Computed values

HSE06 hybrid DFT gives RbAgTc2O8 in C2/m a theoretical band gap of 3.25 eV. r2SCAN meta-GGA gives La2RhIrGa4 in Amm2 a field gradient Vzz (Rh) of 11.6 ×10²¹ V/m² and a field gradient's asymmetry (Rh) of 0.19.